r2SCAN+rVV10 gives a free-standing Hf0.5Zr0.5O2 slab (parent phase: tetragonal P42/nmc, orientation: (110), cation layers: 12) (indexed on a 3.6 × 3.6 × 5.2 Å cell, Hf and Zr in alternate planes, bare) (remark: the same calculation in HSE06 missed its lab check; it may have no barrier to the lower form; only metastable; the k-mesh can miss a band edge) an E_vac − E_VBM(bulk) averaged over both surfaces of 7.96 eV.